DFT results

Crystal  Case  Method  Length of the breaking O–H bond [Å]  Mayer bond order for the O-H bond being cleaved  Length of the developing rhodium–oxygen bond [Å]  Forming-bond Rh-O Mayer BO  Length of the developing rhodium–hydrogen bond [Å]  Forming-bond Rh-H Mayer BO
transition state of the gas-phase oxidative addition Rh(Me-amd)(CO)2 + H2O → RhH(Me-amd)(OH)(CO)2  singlet path; Me-amd: N,N'-dimethylacetamidinate  ωB97X-D3(BJ)  1.47  0.31  2.05  0.61  1.57  0.65